Simulation summary

NbTaB$_{4}$ [Pmmm, No. 47], wavelength: 1550, thickness: 10
functional: r2SCAN, from the optical spectrum
Drude plasma energy ħω_p: 8.64 eV

CaMgIn4 [P4/mmm]
functional: r2SCAN, from the optical spectrum
Drude plasma energy ħω_p: 6.50 eV

PdLi$_{2}$Cl$_{5}$ [C2/m, No. 12]
functional: r2SCAN+rVV10, from the optical spectrum
Drude plasma energy ħω_p: 2.68 eV

NbRaO$_{3}$ [Pm-3m, No. 221]
functional: r2SCAN, from the optical spectrum
Drude plasma energy ħω_p: 4.55 eV

IrI2F2 [Cmmm, orthorhombic]
functional: r2SCAN, from the optical spectrum
Drude plasma energy ħω_p: 3.18 eV

PdAlSi [F-43m], wavelength: 633, thickness: 10
functional: PBEsol, from the optical spectrum
Drude plasma energy ħω_p: 7.30 eV

SrAu2 [Imma]
functional: r2SCAN+rVV10, from the optical spectrum
Drude plasma energy ħω_p: 4.73 eV

UB$_{2}$C [R-3m, No. 166], wavelength: 633, thickness: 10
functional: r2SCAN, from the optical spectrum
Drude plasma energy ħω_p: 1.83 eV

NiS2 [P-4m2]
functional: r2SCAN, from the optical spectrum
Drude plasma energy ħω_p: 5.14 eV

SnCdPt [R-3m, No. 166]
functional: r2SCAN, from the optical spectrum
Drude plasma energy ħω_p: 7.18 eV

TaTi$_{2}$LiS$_{6}$ [P-3m1, No. 164]
functional: r2SCAN+rVV10, from the optical spectrum
Drude plasma energy ħω_p: 3.52 eV

NaMo2S4 [Pnnm]
functional: r2SCAN, from the optical spectrum
Drude plasma energy ħω_p: 1.94 eV

Sn$_{2}$In$_{2}$Cd [P-3m1, No. 164]
functional: r2SCAN+rVV10, from the optical spectrum
Drude plasma energy ħω_p: 8.46 eV

MgPd2Sn2 [P-4m2], wavelength: 633, thickness: 10
functional: PBEsol, from the optical spectrum
Drude plasma energy ħω_p: 6.17 eV

Ti$_{3}$C$_{2}$Cl$_{2}$ [P-3m1, No. 164]
functional: r2SCAN+rVV10, from the optical spectrum
Drude plasma energy ħω_p: 3.16 eV

Zn$_{2}$Cd$_{3}$Hg$_{2}$Mg [Amm2, No. 38]
functional: r2SCAN, from the optical spectrum
Drude plasma energy ħω_p: 7.39 eV